compound; symmetry; system; functional; formation energy [eV]
trigonal PdAl6Ge2 (palladium aluminum germanide); P31m; neutral Va_Al defect (12-fold site), 27-atom supercell, referenced to the pure elements; DFT-PBEsol; 0.39